Simulation summary

When Zn2Pb4SeTe5 in Pm, #6 (-2.4% biaxial strain in the (010) plane, other dimensions held) is calculated with DFT-PBE (remark: doubtful), the m_e* is 0.38 mₑ.